Task: estimate the r²SCAN result for Au<sub>5</sub>Sb (P4/mmm, tetragonal).
Answer: unscreened plasma frequency 5.88 eV, square root of the mean-square Fermi velocity 10.1 ×10⁵ m/s, λ × ρ<sub>0</sub> 14.9 ×10⁻¹⁶ Ω m², smallest intraband plasma frequency 5.69 eV, highest plasma frequency ω<sub>p</sub> in any direction 6.24 eV and resistivity–mean free path product along the best axis 13.6 ×10⁻¹⁶ Ω m²

Q: What does r²SCAN give for Hf<sub>3</sub>VIr<sub>12</sub> (P4/mmm, tetragonal)?
A: The unscreened plasma frequency is 5.04 eV, the square root of the mean-square Fermi velocity is 4.99 ×10⁵ m/s, the λ × ρ<sub>0</sub> is 10.4 ×10⁻¹⁶ Ω m², the smallest intraband plasma frequency is 4.39 eV, the highest plasma frequency ω<sub>p</sub> in any direction is 5.34 eV and the resistivity–mean free path product along the best axis is 9.34 ×10⁻¹⁶ Ω m².

Q: What does r²SCAN give for DyHg (Pm-3m, cubic)?
A: The unscreened plasma frequency is 4.77 eV, the square root of the mean-square Fermi velocity is 5.59 ×10⁵ m/s and the λ × ρ<sub>0</sub> is 12.8 ×10⁻¹⁶ Ω m².

Q: What does r²SCAN give for La<sub>3</sub>Ir<sub>2</sub>PtZn<sub>3</sub> (P-62m, hexagonal)?
A: The unscreened plasma frequency is 3.15 eV, the square root of the mean-square Fermi velocity is 3.85 ×10⁵ m/s, the λ × ρ<sub>0</sub> is 21.2 ×10⁻¹⁶ Ω m², the smallest intraband plasma frequency is 2.80 eV, the highest plasma frequency ω<sub>p</sub> in any direction is 3.74 eV and the resistivity–mean free path product along the best axis is 14.0 ×10⁻¹⁶ Ω m².